First-principles data

We ran DFT (r2SCAN) on Be3 Fe2 Hf1 (P6/mmm, #191) and found that its mean atomic volume is 11.6 Å³/atom.
When Al1 Mo1 Si1(2-1-12) surface (P3212, #153) is calculated with DFT (r2SCAN), the surface energy γ is 2.35 J/m^2.
We ran a hydrogen-like model (on r2SCAN+rVV10's band mass) on a hydrogen interstitial defect in As2 S4 Sn3 Te2 (R-3m, #166) (remark: a hydrogen-like estimate) and found that its deepest defect transition level, from the nearer of the VBM and CBM is 0.00 eV and its acceptor level above the VBM is 0.00 eV.
We ran DFT (r2SCAN) on Ga1 H3 Se1 Si4 (P21/m, #11) and found that its calculated bandgap is 1.98 eV.
We ran DFT (r2SCAN) on the (110) surface of Sr16Sn7WO32 (P2/m) and found that its surface energy γ is 0.98 J/m^2.
When Ba1 Cu2 Ga1 (R-3m, #166) is calculated with DFT (PBEsol), the modulus of rigidity is 23 GPa and the Young's modulus is 61 GPa.
When Pt7IrO15F (P32) is calculated with B3LYP, the density is 12.28 g/cc and the E_compound − E_competing phases is 115 meV atom⁻¹.
We ran r2SCAN+rVV10 on GdSc22NbTe12Se24 (Pm) and found that its magnetization M is 0.00 μ_B/atom.